Fe8Si in R-3, (2-1-13) surface; r2SCAN meta-GGA; surface energy: 2.44 J m⁻²
rhombohedral tantalum oxide Ta₃O in R3̄c; r2SCAN meta-GGA; cell volume per atom: 14.7 A^3/atom
tetragonal intermetallic FePd₂Be₃ in P4/mmm; r2SCAN meta-GGA; magnetization M: 0.18 μB per atom
lithiated spinel LiTiO₂; r2SCAN meta-GGA; site magnetic moment (max.): 0.51 μ_B; magnetisation μ_0M: 0.00 T; abs(P(E_F)): 0.00 %; min(E_non-FM) − E_FM: -8 meV per magnetic atom
tetragonal Sr₂Mn₂OSe₂F₂ in I4/mmm; r2SCAN meta-GGA; cell volume per atom: 18.0 A^3/atom
Ba2SnGeO6 in R-3m; r2SCAN meta-GGA; magnetization M: 0.00 μB per atom
tetragonal LiMgNiFeO₄ in I4̄m2; r²SCAN+U; ρ: 4.83 g/cm3; E_hull (compound itself excluded from the hull): 7 meV atom⁻¹
dolomite-type BaTi(BO3)2 in R-3; HSE06 hybrid DFT; theoretical bandgap energy: 4.24 eV